Computed values

transition-state theory on rev-vdW-DF2//r2SCAN+rVV10 gives the reaction SiMe(NMe2)3 → SiC7H21N3(H)* (in which the surface's O-H bond parts, with what it took from the surface in brackets; SiMe(NMe2)3 = tris(dimethylamino)(methyl)silane) on a-SiO2 (4.1 OH/nm²) (supercell area 1.45 nm², p_gas = 10 Pa) (remark: this method missed its lab check on sticking probabilities; one patch of a glass that a learned potential made; the reference surface relaxed to a lower form; the slab has a lower form) a log10 of the reverse rate constant in s⁻¹ at 250 °C of 9.6. transition-state theory on HSE06-D3(BJ)//r2SCAN+rVV10 with a ωB97M-V cluster correction gives the etch step (*N)2SiF2 + HF(g) → (*N)SiF3 + *NH (HF breaking the Si-N back bond; once the site has reacted with 1 HF; the site also has a dative bond to *NH2) on β-Si3N4(0001) with 6.0 × 10¹⁴ F/cm² and 6.0 × 10¹⁴ NH/cm² (1.50 nm² slab model) (remark: r2SCAN+rVV10 missed its lab check on barriers) a base-10 logarithm of the reaction rate in s⁻¹ per unoccupied site, starting from the gaseous reactant at 1 Torr and 25 °C of -9.7, a base-10 logarithm of the reaction rate in s⁻¹ per unoccupied site, starting from the gaseous reactant at 1 Torr and 250 °C of -4.6 and a base-10 logarithm of the reaction rate in s⁻¹ per unoccupied site, starting from the gaseous reactant at 1 Torr and 600 °C of -1.8. ωB97X-D3(BJ) gives gaseous PtHMe3⁺ (doublet, cation of: hydridotrimethylplatinum) a lowest Hirshfeld spin population among the CH3 ligands of 0.09 and a highest Hirshfeld spin population on one methyl ligand of 0.47. HSE gives a S_O center in trigonal yttrium oxyfluoride (remark: the host's gap may be too narrow) a charge-state transition level (2+/0) referenced to the VBM of 2.01 eV and a charge-state transition level (2+/0) under the CBM of 4.62 eV. r2SCAN+rVV10 gives H2S adsorbed on fluorinated MgO(111), with 13.1 bridging F per nm² (coverage 1.09 × 10¹⁴ cm⁻², molecular state) a deformation energy of the surface of 0.00 eV, a deformation energy of the adsorbate of 0.00 eV, an interaction energy of the deformed adsorbate and surface of -0.14 eV, an adsorption energy contribution from nonlocal vdW correlation of -0.09 eV, a change in zero-point energy upon adsorption of 0.03 eV and a highest-frequency harmonic mode of the adsorbate of 2710 cm^-1. r2SCAN+rVV10 predicts that tricarbonyl(1,3-cyclohexadiene)ruthenium adsorbed on bare Co(0001) (coverage 1.19 × 10¹⁴ cm⁻², molecular state) has a net QTAIM charge of the adsorbate of -1.63 e, a ΔΦ_ads of -1.08 eV and an absolute Hirshfeld spin moment of the adsorbate of 0.40 Bohr magnetons. ωB97M-V//ωB97X-D3(BJ) gives the gas-phase dissociation AlEtCl⁺ → AlCl⁺ + C2H5 (remark: not checked against measurements) a ΔE of dissociation at 0 K of 3.65 eV. HSE06 (relaxed in HSE06) predicts that one N atom replacing one O atom in amorphous In-Ga-Zn oxide (In:Ga:Zn atomic ratio 1:1:4) (O site, d(O–Zn) = 1.97, 1.97 Å and d(O–In) = 2.08, 2.48 Å in the pristine structure) (remark: a learned potential made the glass; not checked against measurements, and a related check on crystals missed; one site in one model) has an effective correlation energy U of -0.33 eV. HISS predicts that interstitial H in amorphous In-Zn oxide (In:Zn = 1:1) (162-atom sample no. 3, Fermi level at the conduction band minimum, against ½H2) (remark: a learned potential made the glass; not checked against measurements) has a lowest defect formation energy over all sites, charge state +1 of -1.10 eV and a formation energy at the most stable site in charge state -1 (hydride only at charge -1) of 0.79 eV. rev-vdW-DF2 predicts that SiH2SiH2 adsorbed on Si-terminated TiSi(210) (axes b < c < a) has a net atoms-in-molecules (AIM) charge of the adsorbate of -0.61 e, a change in work function due to adsorption of one adsorbate per 0.97 nm² of -0.24 eV and a harmonic ν_max of the adsorbate of 2118 cm^-1. r²SCAN predicts that V_O with added H near the a-Al2O3/a-In3GaZn2O8 interface (1.3 Å into the a-In3GaZn2O8 from interface 1) (remark: one site in one model; a nearby site is lower; a lower state of another sort isn't counted; a lower structure may be missing; the passivant doesn't stay bonded at the defect; includes a wider rearrangement of the stack; not checked against measurements) has an E_reaction (passivation, H2 reservoir) at EF = E_midgap of amorphous In3GaZn2O8, negative for exothermic of -1.97 eV. r2SCAN ΔSCF on r2SCAN+rVV10 geometries predicts that a surface Ge atom (bonded to 3 Ge, and to Cl of the adsorbate; 0.6 Å below the adsorbate-free surface's top heavy atom) beside intact adsorbed HfCl4 on bare Ge(100) in the p(2×2) buckled-dimer reconstruction (coverage = 0.78/nm2) (remark: its lab check passed, but had no case like this; a 3p hole stands in for the 3d one) has a Ge 3d5/2 binding energy (referenced to the vacuum level of the adsorbate-free surface, calibrated to one measured line) of 34.25 eV, a XPS chemical shift of Ge 3d5/2 from the substrate component of 0.45 eV, an initial-state contribution to the substrate-referenced germanium 3d5/2 binding-energy shift of 0.41 eV and a final-state relaxation term in BE(Ge 3d5/2) − BE(substrate Ge 3d5/2) of 0.04 eV. r2SCAN+rVV10 predicts that the reaction Hf(NMe2)4 → Hf(NMe2)3* + NMe2* (dissociative adsorption) on tungsten (110) surface with half a monolayer of oxygen adsorbed in three-fold hollows in a (2×1) pattern (lateral cell area of 1.13 nm²) (remark: crowded by its periodic images; the saddle covers only a later part of the step) has a transition-state interatomic distance of the Hf–N bond broken in the reaction of 2.84 Å and a lower limit of the transition-state imaginary frequency of 24 cm^-1. DD-RSH-CAM predicts that interstitial Ta in B4C (space group Cm) (remark: a lower state may be missing; spin-orbit coupling matters here, and is left out; less sure for a partly filled d or f shell; this method missed its lab check) has a charge-state transition level (3+/+) referenced to the VBM of 1.02 eV, a charge-state transition level (3+/+) under the CBM of 3.00 eV, a charge-state transition level (+/-) referenced to the VBM of 2.42 eV, a charge-state transition level (+/-) under the CBM of 1.60 eV, a charge-state transition level (-/3-) referenced to the VBM of 3.17 eV and a charge-state transition level (-/3-) under the CBM of 0.85 eV. PBEsol on r2SCAN+rVV10 geometries gives a free-standing (110) slab of polar orthorhombic (Pca21) HfO2 with 8 cation layers (polar axis ∥ c, double-sided HF adsorption at 3 per 36 Å² per face) (remark: not checked against measurements) a surface energy γ (mean of both faces, relative to the crystal and free HF at 0 K) of -0.98 J/m2, an energy measured from the monoclinic (P21/c) bulk and a reservoir of free HF at 0 K of -220.1 meV per cation, a relative energy of the parent bulk polymorph, referenced to bulk monoclinic P21/c of 60.0 meV per cation and a ΔE_ads per HF vs. the bare slab (exothermic if negative) of -2.024 eV. harmonic transition-state theory on RPBE//rev-vdW-DF2 predicts that the reaction SiH3SiH2SiH2* → SiH2SiH2* + SiH3* on Ru/Si-terminated CsCl-type RuSi(110) (remark: a bond is so stretched that an adsorbate may be little more than its pieces; the saddle has no imaginary mode on a rigid slab; an earlier saddle may be higher; further bonds break past the saddle) has a log₁₀(k_−1/s⁻¹), reverse step, per site with θ = 1 for each reacting adsorbate, T = 300 °C of 2.2. harmonic transition-state theory on optB88-vdW//rev-vdW-DF2 predicts that RhO2(ads) → RhO(ads) + O(ads) on the Rh(211) surface (remark: the same calculation in rev-vdW-DF2 missed its lab check on barriers) has a 200 °C forward rate constant, log10(k/s⁻¹) of 9.9, a 300 °C forward rate constant, log10(k/s⁻¹) of 10.4, a 400 °C forward rate constant, log10(k/s⁻¹) of 10.8 and a log₁₀(k_−1/s⁻¹), reverse step, per site with θ = 1 for each reacting adsorbate, T = 300 °C of 8.1. HSE06 on r2SCAN geometries predicts that a Zn atom (bonded to 4 O at 1.90 to 2.00 Å) in amorphous InGaZnO4 (cooled at 3 K/ps) (defect-free, quenched sample 3) (remark: such values missed their lab check; a learned potential made the glass) has a zinc-67 quadrupolar coupling C_Q of -19.0 MHz. detailed balance with unit sticking on r2SCAN+rVV10//rev-vdW-DF2 predicts that HCHO adsorbed on the Al/Ir termination of IrAl(110) (remark: the same calculation in rev-vdW-DF2 missed its lab check on binding energies) has a log10 k_des(200 °C) in s⁻¹ of 1.7, a log10 k_des(300 °C) in s⁻¹ of 4.4 and a log10 k_des(400 °C) in s⁻¹ of 6.3. transition-state theory on HSE06-D3(BJ)//r2SCAN+rVV10 predicts that the reaction [C4H9S]* + HfCl4 → Cl* + [C4H9S]HfCl3* at a full inhibitor layer of butanethiol (bound by BuSH + OH* → C4H9S* + H2O; 3.1 per nm²), less one molecule per cell, on a-Ta2O5 (4.7 OH/nm²) (supercell area 1.27 nm², p_gas = 10 Pa) (remark: not checked against measurements; an unconfirmed saddle; one patch of a glass that a learned potential made; the slab has a lower form; with estimated vibrations) has a log10 of the first-order rate constant for reaction of the adsorbed species, in s⁻¹, at 250 °C of 4.5. PBEsol on HSE06 geometries predicts that an O vacancy (charge 0; 0.6 Å into the amorphous SiO2 from the interface; nearest its centre are Si at 1.2 Å, Si at 1.3 Å and O at 2.3 Å) in a stack of SiO2 on (110)-oriented Si (remark: atoms' shifts narrowly missed their lab check; one small model of the interface) has a defect-induced ΔEB(O 1s) (initial state, averaged over 2 atoms 3.7 Å from the defect center, lower of 2 distinct values there) of -0.01 eV, a defect-induced ΔEB(O 1s) (initial state, one atom 3.7 Å from the defect center, higher of 2 distinct values there) of 0.03 eV, an initial-state shift in the 1s binding energy of one oxygen atom caused by the defect centered 3.8 Å away of 0.02 eV and an initial-state shift in the 2p binding energy of one silicon atom caused by the defect centered 4.0 Å away of 0.01 eV. ωB97M-V//ωB97X-D3(BJ) predicts that the gas-phase DEA pathway from GeF(NH2)2 to the fragment anion NH2⁻ and its neutral counterpart GeF(NH2) (remark: not checked against measurements) has a thermodynamic threshold energy at 0 K of 0.63 eV. LC-ωPBE-D3(BJ)/SMD//B3LYP-D4 gives Ge-Ge bond oxidation by aqueous peracetic acid (Ge cluster model GeH(GeH3)2-GeH3) (oxidation in a single elementary step, 1 molar etchant, 3 more waters included explicitly) (remark: this method missed its lab check; the change with temperature is unreliable; B3LYP-D4 and ωB97M-V disagree, so the saddle may be misplaced; ωB97M-V's barriers for Ge and SiGe are far above those from measured etch rates) a log10 of the pseudo-first-order Eyring rate constant per bond in s⁻¹ at 80 °C and 1 mol/L etchant of -14.6. transition-state theory on r2SCAN-D4//PBE0-D3(BJ) predicts that the gas-phase reaction TiCl3(NMe2) → TiHCl3 + MeN=CH2 (remark: not checked against measurements; the saddle lies below the separated products) has a log10 k∞ (s⁻¹) at 200 °C of -11.2, a log10 k∞ (s⁻¹) at 300 °C of -6.9 and a log10 k∞ (s⁻¹) at 400 °C of -3.9. HSE predicts that a Mn_In center in cubic indium(III) oxide (Wyckoff 24d, CN = 6 (O), d_avg = 2.19 Å, μi = μi(elemental phase)) (remark: a hybrid suits this metal reservoir poorly; not checked against measurements) has a ΔEf(q = +2) with the Fermi energy at the VBM of -2.34 eV. r2SCAN-D4//ωB97X-D3(BJ) predicts that the gas-phase dissociative ionization e⁻ + SnH2(NCMe) → SnH(NCMe)⁺ + H + 2 e⁻ (NCMe: acetonitrile) (remark: not checked against measurements) has a thermodynamic threshold energy at 0 K of 8.60 eV. ωB97M-V/SMD//B3LYP-D4 predicts that the aqueous cleavage of the Si-O bond of Si(CH2NH2)(OH)2-OSiH3 (a cluster model of a low-k film or a silane's monolayer) by F⁻ (3 additional explicit water molecules, 1 M etchant, associative mechanism) (remark: this method missed its lab check) has a Gibbs free energy of activation ΔG‡ at 25 °C for the greatest climb from the reactants or any previously reached minimum of 42.7 kJ mol⁻¹, a log10 of the pseudo-first-order Eyring rate constant per bond in s⁻¹ at 25 °C and 1 mol/L etchant of 5.3 and a common logarithm of the per-bond second-order rate constant k2 in L mol⁻¹ s⁻¹ (Eyring theory, 25 °C, infinite dilution) of 6.1. PBEsol (partly with r2SCAN force constants) + T-matrix and Boltzmann transport gives a Ge_Sn center in cassiterite (tin dioxide) (direction-averaged, at a neutral defect density of 1e20 cm^-3) (remark: the same calculation in r2SCAN missed its lab check) a phonon thermal conductivity degradation (T = 300 K) of 9.2 % and an increase in inverse thermal conductivity at 300 K of 2.6 m K/kW. LAK on r2SCAN geometries predicts that a Ga atom (bonded to 4 O; 2.92 Å from the defect) at an O vacancy holding one H (charge +1; as H on metal; the missing O was bonded to 3 Ga; nearest metals Ga at 2.0 Å, Ga at 2.2 Å, Ga at 2.7 Å, Ga at 3.0 Å and Ga at 3.3 Å) in amorphous ternary oxide containing indium and gallium in a mole ratio of 1 to 5 (remark: such values missed their lab check; a learned potential made the glass; includes a lasting rearrangement of the glass) has a ⁷¹Ga quadrupole coupling constant (C_Q) of 15.2 MHz. B2GP-PLYP-D3(BJ)//ωB97X-D3(BJ) gives gaseous Rh(O2CH) (name: (formato)rhodium) (remark: not checked against measurements) a vertical ionization energy of 8.90 eV, an AIE of 8.42 eV and a vertical EA of 0.94 eV. r2SCAN+rVV10 predicts that the reaction SiH2Cl* → SiHCl* + H* (decomposition of an adsorbed fragment; the group's H moves to a surface Ge atom that is three or more bonds from its site, and its Si atom bonds to a surface Ge atom that is three or more bonds from its site) at the two atoms of one dimer (Ge-SiH2Cl and Ge-Cl) on otherwise clean Si(001)-(2×1) with all first-layer atoms being Ge (lateral cell area of 2.36 nm²) (remark: not checked against measurements) has a reaction energy for forming the product at the most favorable site found of -0.29 eV. ωB97M-V//ωB97X-D3(BJ) gives gas-phase InH2⁺ production via e⁻ + InH2(OH) → InH2⁺ + OH + 2e⁻ (remark: not checked against measurements) a thermodynamic threshold energy at 0 K of 10.59 eV.